First-principles data

Q: What does transition-state theory on HSE06-D3(BJ)//r2SCAN+rVV10 give for CF3C2H4SH adsorbed on non-crystalline HfO2 with 6.7 surface OH groups per square nanometer (1.19 nm² periodic slab, gas held at 10 Pa) (remark: not checked against measurements; one patch of a glass that a learned potential made)?
A: The log10(θ) at adsorption-desorption equilibrium for the intact molecule, 250 °C, reactions ignored is -4.5.

Q: What does transition-state theory with Eckart tunneling on r2SCAN-D4//ωB97X-D3(BJ) give for the gas-phase reaction Hf(N(CH3)2)3Cp + C6H5OH → Hf(OC6H5)(N(CH3)2)3 + CpH (second reactant: a molecular model of a phenolic hydroxyl; surface modeled: an oxidised carbon mask, or a resist) (remark: not checked against measurements)?
A: The common logarithm of the high-pressure limiting rate coefficient in cm³ molecule⁻¹ s⁻¹ at 100 °C is -20.4, the common logarithm of the high-pressure limiting rate coefficient in cm³ molecule⁻¹ s⁻¹ at 200 °C is -19.6, the common logarithm of the high-pressure limiting rate coefficient in cm³ molecule⁻¹ s⁻¹ at 300 °C is -19.0 and the common logarithm of the high-pressure limiting rate coefficient in cm³ molecule⁻¹ s⁻¹ at 400 °C is -18.6.